Simulation summary

| compound | system | theory | remark | result |
|---|---|---|---|---|
| Co(acac)2/SiH₄ thermal ALD process for CoSi₂ on Si-terminated CoSi₂(111) | doses: 10 Pa for 2 s then 100 Pa for 10 s, with 5 s purges, acac: acetylacetonate | a mean-field microkinetic model on r2SCAN+rVV10//rev-vdW-DF2 (worse than guessing on published processes) | this model missed its lab check; growth from the precursor alone may be false; the model has no sink for the precursor's carbon, so any that stays limits growth; the precursor may be bound too weakly, as this method favours another spin; saturation is unsure, as dense layers rebuild the surface; no growth of CoSi2, with solid SiO2 favoured; that may be false, as this functional puts deposition too far uphill | net per-cycle Co growth at 100 °C 0.00 atoms/nm²; net per-cycle Si growth at 100 °C 0.00 atoms/nm²; net per-cycle Co growth at 200 °C 0.00 atoms/nm²; net per-cycle Si growth at 200 °C 0.00 atoms/nm²; net per-cycle Co growth at 400 °C 0.00 atoms/nm²; net per-cycle Si growth at 400 °C 0.00 atoms/nm² |
| thermal ALD growth of CoSi on the Co/Si-terminated (100) surface of CoSi from cobalt N,N'-dimethylacetamidinate, Co(Me-amd)2, followed by SiH₂Cl₂ | doses: 10 Pa for 2 s then 100 Pa for 10 s, with 5 s purges, Me-amd: N,N'-dimethylacetamidinate | a mean-field microkinetic model on optB88-vdW//rev-vdW-DF2 (worse than guessing on published processes) | this model missed its lab check; growth from the precursor alone may be false; the precursor already loosens a ligand as it lands; the model has no sink for the precursor's carbon, so any that stays limits growth; some by-products' volatility is assumed; unlimited, CVD-like growth from an endless supply of gas, off the film's composition, with solid C favoured | net per-cycle Co growth at 100 °C 4.4 atoms/nm²; net per-cycle Si growth at 100 °C 8.8 atoms/nm²; net per-cycle Co growth at 300 °C 5900 atoms/nm²; net per-cycle Si growth at 300 °C 1800 atoms/nm²; net per-cycle Co growth at 400 °C 38000 atoms/nm²; net per-cycle Si growth at 400 °C 430 atoms/nm² |